Calculated properties

Sr2CoPtO6 [P-1] by r²SCAN+U -> Sr 4d PDOS at EF (states/eV/Sr atom) 0.062, Co 3d PDOS at EF (states/eV/Co atom) 0.18, Pt 5d PDOS at EF (states/eV/Pt atom) 1.37, O 2p PDOS at EF (states/eV/O atom) 0.41
CoGa2Al6 [Immm] by DFT-r2SCAN -> Co 3d PDOS at EF (states/eV/Co atom) 0.21, Ga 4s PDOS at EF (states/eV/Ga atom) 0.017, Ga 4p PDOS at EF (states/eV/Ga atom) 0.24, Al 3p PDOS at EF (states/eV/Al atom) 0.13
YbNi2Ge [P6_3/mmc] by DFT-r2SCAN -> Yb 5d PDOS at EF (states/eV/Yb atom) 0.33, Yb 4f PDOS at EF (states/eV/Yb atom) 1.77, Ni 3d PDOS at EF (states/eV/Ni atom) 0.49, Ge 4s PDOS at EF (states/eV/Ge atom) 0.024, Ge 4p PDOS at EF (states/eV/Ge atom) 0.46
V2Ru3Si [Cmmm] by DFT-r2SCAN -> V 3d PDOS at EF (states/eV/V atom) 1.08, Ru 4d PDOS at EF (states/eV/Ru atom) 0.30, Si 3p PDOS at EF (states/eV/Si atom) 0.033
Sc2PtGa3 [Pmm2] by DFT-r2SCAN -> Sc 3d PDOS at EF (states/eV/Sc atom) 0.78, Pt 5d PDOS at EF (states/eV/Pt atom) 0.22, Ga 4s PDOS at EF (states/eV/Ga atom) 0.030, Ga 4p PDOS at EF (states/eV/Ga atom) 0.26
Li2TiTaIr2Ga2 [P-4m2] by DFT-r2SCAN -> Ti 3d PDOS at EF (states/eV/Ti atom) 2.01, Ta 5d PDOS at EF (states/eV/Ta atom) 1.18, Ir 5d PDOS at EF (states/eV/Ir atom) 0.58, Ga 4s PDOS at EF (states/eV/Ga atom) 0.011, Ga 4p PDOS at EF (states/eV/Ga atom) 0.84
CoTaSe4 [Pmn21] by r²SCAN+rVV10 -> Co 3d PDOS at EF (states/eV/Co atom) 0.042, Ta 5d PDOS at EF (states/eV/Ta atom) 0.25, Se 4p PDOS at EF (states/eV/Se atom) 0.10
Li4AgGaAl2 [P-4m2] by DFT-r2SCAN -> Ag 4d PDOS at EF (states/eV/Ag atom) 0.042, Ga 4s PDOS at EF (states/eV/Ga atom) 0.033, Ga 4p PDOS at EF (states/eV/Ga atom) 0.22, Al 3p PDOS at EF (states/eV/Al atom) 0.49
Y12Mn5C15 [P-62m] by DFT-r2SCAN -> Y 4d PDOS at EF (states/eV/Y atom) 0.39, Mn 3d PDOS at EF (states/eV/Mn atom) 0.57, C 2p PDOS at EF (states/eV/C atom) 0.13
Sc3MgPt4 [P4/mmm] by DFT-r2SCAN -> Sc 3d PDOS at EF (states/eV/Sc atom) 0.51, Pt 5d PDOS at EF (states/eV/Pt atom) 0.23
YCuGa3 [I-4m2] by DFT-r2SCAN -> Y 4d PDOS at EF (states/eV/Y atom) 0.39, Cu 3d PDOS at EF (states/eV/Cu atom) 0.067, Ga 4s PDOS at EF (states/eV/Ga atom) 0.011, Ga 4p PDOS at EF (states/eV/Ga atom) 0.14
ScPd6Zn3 [P21/m] by DFT-r2SCAN -> Sc 3d PDOS at EF (states/eV/Sc atom) 0.38, Pd 4d PDOS at EF (states/eV/Pd atom) 0.13, Zn 3d PDOS at EF (states/eV/Zn atom) 0.007
PdCu4Ag [Cmmm] by DFT-r2SCAN -> Pd 4d PDOS at EF (states/eV/Pd atom) 0.19, Cu 3d PDOS at EF (states/eV/Cu atom) 0.10, Ag 4d PDOS at EF (states/eV/Ag atom) 0.053
V4Zn5 [I4/mmm] by DFT-r2SCAN -> V 3d PDOS at EF (states/eV/V atom) 0.98, Zn 3d PDOS at EF (states/eV/Zn atom) 0.012
Ba2SrIn3 [Cmmm] by DFT-r2SCAN -> Ba 5d PDOS at EF (states/eV/Ba atom) 0.46, Sr 4d PDOS at EF (states/eV/Sr atom) 0.35, In 5s PDOS at EF (states/eV/In atom) 0.048, In 5p PDOS at EF (states/eV/In atom) 0.61
Ca2InSbN [P4/mmm] by DFT-r2SCAN -> Ca 3d PDOS at EF (states/eV/Ca atom) 0.064, In 5s PDOS at EF (states/eV/In atom) 0.18, In 5p PDOS at EF (states/eV/In atom) 0.15, Sb 5s PDOS at EF (states/eV/Sb atom) 0.019, Sb 5p PDOS at EF (states/eV/Sb atom) 0.11, N 2p PDOS at EF (states/eV/N atom) 0.11